C substituting for Si at the coincidence interface of Si-terminated NiSi2(111) with Ta-terminated WC-type TaN(0001) (one solute atom per 0.88 nm², matched at 7:12 surface cells, rotated by 10.9°, TaN strained by -1% and -1%) was studied in RPBE (remark: not checked against measurements; an idealized interface, with no sites tried inside the TaN), where its segregation energy from its most stable form, off the lattice sites beside an empty Si site, in bulk NiSi2 (negative if bound) (most stable site) equals -2.08 eV.